Computed values

Bi2RuFeO6 (C2/m) (at 4.5 GPa) was studied in LAK, where its density of states within about 0.2 eV of the Fermi level equals 0.258 states/eV per atom, its spin polarisation near the Fermi level equals -97.44 % and its largest spin moment on one atom equals 4.077 μB.